| Formula | System | Theory | Remark | In 3d BE shift vs. the same atom without the defect [eV] | Initial-state component of the In 3d CLS vs. the same atom in the defect-free cell [eV] | ΔE<sub>B</sub>^final(In 3d), screening term only, vs. the same atom without the defect [eV] |
|---|---|---|---|---|---|---|
| amorphous In<sub>2</sub>O<sub>3</sub> capped with amorphous HfO<sub>2</sub> | In atom (bonded to 4 O at 2.04 to 2.20 Å and 2 F at 2.30 to 2.37 Å; bonded to the added F; 4.4 Å into the amorphous In2O3 from the interface) at an O vacancy with added 2 F (charge 0; 5.5 Å into the amorphous In2O3 from the interface) in a stack | PBEsol ΔSCF on HSE06 geometries | atoms' shifts narrowly missed their lab check; one small model of the interface; includes a wider rearrangement of the stack | 0.25 | 0.17 | 0.08 |